With HSE06, we obtain for SrRh₂Sn₂ [I4/mmm] (remark: doubtful: it includes the strain energy of another functional's geometry) a formation energy of -0.76 eV per atom.

Calculations on CaY₄ [I4/m] with rev-vdW-DF2 yield a volume of 32.9 Å³ per atom.